Calculated properties

As₂Se₃ glass, one N2 molecule, lowest-energy solute site in one amorphous cell, centred 2.93 Å from the nearest atom of the solute-free host, minimum solute–host separation r(N–Se) = 3.33 Å / PBE0-D3(BJ) on r²SCAN+rVV10 geometries (remark: not checked against measurements; a learned potential made the glass) / solution energy (relative to the free gas, negative if bound): -0.23 eV
PtSSe(Se-Pt-S)/GaS in AbbA AcB stacking, PtSSe on top and its atoms listed from the bottom, stacking written from the bottom layer up, anion sites capitalized, lattice mismatch fully accommodated by strain / rev-vdW-DF2 (remark: not checked against measurements; sensitive to the choice of valence shells) / energy difference from the AbbA BaC stacking order: 64.42 meV per unit cell / interlayer distance between facing atomic planes: 3.766 angstrom
the reaction NH3* → NH2* + H* on Ru(10-15) precovered with 0.6 cymene per nm², 1.69 nm² cell, cymene: p-cymene / harmonic transition-state theory on optB88-vdW//rev-vdW-DF2 (remark: the same calculation in rev-vdW-DF2 missed its lab check on clean surfaces' barriers; the barrier may be too high, as the path starts above the reactants' lowest state; the search may have missed a lower arrangement of the layer) / 200 °C forward rate constant, log10(k/s⁻¹): 4.8 / 300 °C forward rate constant, log10(k/s⁻¹): 6.2 / 400 °C forward rate constant, log10(k/s⁻¹): 7.2 / log10 of the reverse reaction rate per site in s⁻¹ at unit coverages and 300 °C: -0.8
SiH4 adsorbed on Ir(211) precovered with 1.6 hfac per nm², 1.82 nm² cell, hfac: hexafluoroacetylacetonate / optB88-vdW//rev-vdW-DF2 (remark: the same calculation in rev-vdW-DF2 missed its lab check on clean surfaces; it may split as it lands) / adsorbate binding energy (negative = attractive): -0.34 eV
gaseous MgCp, name: (cyclopentadienyl)magnesium / binary-encounter-Bethe (BEB) theory on Hartree-Fock orbitals with an ωB97M-V threshold (remark: this method missed its lab check) / peak electron-impact total ionization cross section (TICS): 14.1 Å²
corundum (Al₂O₃), Moᵢ, charge +1, spin 1/2, about Ci symmetry, nucleus: Al with 6 O at 1.83 to 2.00 Å, 2.85 Å from the atom with the most spin, mean of 2 alike / DFT-HSE06 (remark: the isotropic part lacks core polarization) / ²⁷Al Fermi contact coupling A_iso: 4.37 MHz / ²⁷Al anisotropic hyperfine constant b (A∥ = a + 2b): 0.56 MHz
BiSbTe₃ [No. 10], Sn_Te, ordered alloy, Wyckoff 2n, coordinated by 1 Sb and 2 Bi at an average 3.04 Å, chemical potentials set to the elemental phases (all Δμ = 0) / r²SCAN+rVV10 with HSE06 band edges (remark: an unsure finite-size correction; not checked against measurements) / defect formation enthalpy with the Fermi energy at midgap: 1.10 eV / equilibrium charge state for a mid-gap Fermi level: -2 e
GeSe glass, one H2 molecule, lowest-energy solute site in one amorphous cell, centred 3.42 Å from the nearest atom of the solute-free host, minimum solute–host separation r(H–Se) = 3.21 Å / rev-vdW-DF2 on r²SCAN+rVV10 geometries (remark: not checked against measurements; a learned potential made the glass) / solution energy (relative to the free gas, negative if bound): -0.13 eV
adsorbate-free rutile TiO₂(110), recoil ejection of O from the surface, kick 50° from the outward normal at a random open azimuth to the outermost O, which has 2 O-Ti bonds to the surface, 1.15 nm² cell at 0 K, single trajectory after a 11.1 eV recoil / r²SCAN molecular dynamics / increase in potential energy at t = 7.31 fs: 2.40 eV / increase in potential energy at t = 17.29 fs: 5.56 eV / increase in potential energy at t = 34.46 fs: 8.03 eV / increase in potential energy at t = 59.36 fs: 8.81 eV / increase in potential energy at t = 83.94 fs: 9.01 eV
bare rutile SnO2(110), ordered monolayer of the phosphonic acid C12H27O3P (R-PO(OH)2 → RPO3H* + H*, R = dodecyl, H* on a surface anion), 2.33 molecules per nm², 1 per cell / optB88-vdW on rev-vdW-DF2 geometries (remark: not checked against measurements; sensitive to the slab's thickness; protons moved, so the layer isn't quite the equation's product) / reaction energy per molecule relative to the uncoated surface and gas-phase molecules (negative = favorable): -5.05 eV
cubic CdTe, F_Te–Va_Cd, charge -1, atom: F with 2 Cd at 2.21 to 2.22 Å, part of the defect / DFT-r2SCAN / net Bader charge on F in the ground state: -0.78 e
missing nitrogen atom with 2 added fluorine atoms near the GaN(11̄00)/SiO₂ interface, 0.5 Å deep in GaN, measured from interface 1 / HISS (remark: one site in one model; its depth differs with its charge; not checked against measurements) / energy released on binding 2 free F atoms at constant charge -1: 10.31 eV / energy to remove 2 F atoms to the free-atom limit, Fermi level at the bottom of the GaN conduction band: 10.31 eV
amorphous oxide of Ga and Zn in the atomic ratio 5:1, O atom (bonded to 1 Ga and 2 Zn; to 2 Ga and 1 Zn without the defect; 3.86 Å from the defect) at an O vacancy holding one H (charge +1; as H on metal; the missing O was bonded to 2 Ga and 1 Zn; nearest metals Ga at 2.0 Å, Ga at 2.0 Å, Zn at 2.6 Å, Ga at 3.1 Å and Ga at 3.3 Å) / DFT-r2SCAN (remark: such values missed their lab check; a learned potential made the glass) / electric quadrupole coupling constant C_Q of the O-17 nucleus: 4.32 MHz / η (EFG): 0.86
an extra Y atom in amorphous Ta50Si20N30, relaxed from the largest voids, mean over sites / PBEsol on r²SCAN geometries (remark: the same calculation in r2SCAN missed its lab check; a learned potential made the glass; other atoms move most in some hops; some hops don't start from their lowest state; single hops understate the barrier to diffusion) / Em of the easiest single hop: 2.35 eV
amorphous In-Zn oxide (In:Zn = 5:1), In atom (bonded to 4 O; to 5 O without the defect; 2.41 Å from the defect) at an O vacancy (charge +2; the missing O was bonded to 2 In and 2 Zn; nearest metals Zn at 2.3 Å, In at 2.4 Å, In at 2.4 Å, Zn at 2.7 Å and In at 3.8 Å) / HSE06 on r²SCAN geometries (remark: such values missed their lab check, which had only other elements; a learned potential made the glass) / ¹¹⁵In NQCC (C_Q): 174 MHz
amorphous mixed oxide of indium, gallium and zinc in the atomic proportions 1:3:6, Zn atom (with a share of the trapped electrons; neighbours O at 1.93, 2.02 and 2.12 Å; nearest metal Zn at 2.51 Å; 2.54 Å from the defect) at interstitial H (charge -1; as a hydroxyl; nearest metals Zn at 2.5 Å, Ga at 2.5 Å, Zn at 2.5 Å, Ga at 2.7 Å and Zn at 3.0 Å) / DFT-r2SCAN (remark: such values missed their lab check; a learned potential made the glass; metals trap two of the electrons, and in HSE06 such forms are almost never as stable as charge +1; includes a lasting rearrangement of the glass) / C_Q(⁶⁷Zn): -19.5 MHz / η (EFG): 0.26